Calculated properties

| Crystal | Space group | System | Method | Density of states within about 0.4 eV of the Fermi level [states/eV per atom] |
|---|---|---|---|---|
| WMoSiGe3 | #38 | - | BEEF-vdW | 0.217 |
| ZrPdSi | P31m | Al substituting for Si (next to 6 Pd and 3 Zr), 1 in 9 | r²SCAN | 0.468 |
| La3YGa4 | #123 | neutral Ga antisite on the La site (GaLa) (8-fold site), 32-atom supercell | GGA-PBEsol | 0.670 |
| BaPtZn | #194 | Al-on-Zn substitution (AlZn), Al doping level: 6.25% | r2SCAN+SOC | 0.421 |